Computed values

With r2SCAN, we obtain for interstitial Si at the C core of the basal 90° Shockley partial in SiC (carborundum) (P6$_{3}$mc) (4H polytype, Burgers vector 1/3⟨1-100⟩, line along ⟨11-20⟩, glide plane (0001), core structure: glide set, with the double-period reconstruction, one defect per 12.3 Å of line) (remark: not checked against measurements) a transition level above the bulk valence band (+2/+1, at the core) of 0.65 eV, a transition level above the bulk valence band (+1/0, at the core) of 1.26 eV, a transition level above the bulk valence band (0/-1, at the core) of 1.83 eV, a transition level above the bulk valence band (-1/-2, at the core) of 2.20 eV, a transition level above the bulk valence band (+3/+2, in the bulk) of 0.53 eV and a transition level above the bulk valence band (+2/0, in the bulk) of 1.80 eV.
Calculations on Pt on Si's site at the Lomer edge dislocation in Si (elemental silicon) (Fd$\bar{3}$m) (Burgers vector 1/2⟨110⟩, line along ⟨110⟩, glide plane (001), core structure: 5/7 ring, one defect per 15.4 Å of line) with r2SCAN (remark: not checked against measurements; the crystal between the cell's cores is strongly sheared) yield a transition level above the bulk valence band (+1/0, in the bulk) of 0.25 eV and a transition level above the bulk valence band (0/-1, in the bulk) of 0.66 eV.